First-principles data

Formula  Symmetry  Case  Functional  Remark  Result
thortveitite-type Sc2Ge2O7  -  -  SCAN+rVV10  -  calculated largest spacing between adjacent energy levels near the Fermi level 4.987 eV; calculated E_gap (HOMO-LUMO) 4.987 eV
Ir2Si(100) surface  #62  5.3 Å film  r2SCAN+SOC  doubtful: it includes the strain energy of another functional's geometry  surface energy 2.4 J/m²